Simulation summary

[LAK on r2SCAN geometries] reduced-density amorphous InGaZnO₄ (ρ = 5.24 g cm⁻³), metal with a share of the trapped electrons at interstitial H (charge -1; with two electrons trapped on metals) (remark: such values missed their lab check, which had only other elements; a learned potential made the glass; some sites may ionize in a larger cell; some sites aren't minima in HSE06; most sites include a lasting rearrangement of the glass; most sites are probably less stable than at charge +1): average magnitude of C_Q = e²qQ/h for ¹¹⁵In over 35 sites where the species is In = 309 MHz, smallest absolute ¹¹⁵In quadrupole coupling constant C_Q among 35 sites where the atom is In = 103 MHz, ¹¹⁵In C_Q magnitude (max. of 35 In sites) = 473 MHz, standard deviation (1σ) of the magnitude of the ¹¹⁵In quadrupolar coupling constant C_Q over 35 In sites = 90 MHz, mean magnitude of the ¹¹⁵In quadrupolar coupling constant C_Q over the 20 sites coordinated by 3 O = 325 MHz, mean magnitude of the ¹¹⁵In quadrupolar coupling constant C_Q over the 13 sites coordinated by 4 O = 286 MHz